Computed values

IrCp(CO)2 adsorbed on Ir(211) precovered with 7.7 NH per nm², 1.82 nm² cell
functional: r²SCAN+rVV10//rev-vdW-DF2
remark: the same calculation in rev-vdW-DF2 missed its lab check on clean surfaces; an adsorbate's ring lies on the surface, and has nearly left its metal; a pose with a barely broken bond is lower; an adsorbed state may be short-lived; it may split as it lands
E<sub>ads</sub> − E<sub>ads</sub>(clean surface), positive if weaker: 2.10 eV

SiH4 adsorbed on Mo(110) precovered with 6.2 I per nm², 1.12 nm² cell
functional: optB88-vdW//rev-vdW-DF2
remark: the same calculation in rev-vdW-DF2 missed its lab check on clean surfaces; the layer rearranges into a higher form than its reference, and a lower one may exist; it may split as it lands; an adsorbed state may be short-lived
E<sub>ads</sub> − E<sub>ads</sub>(clean surface), positive if weaker: 2.07 eV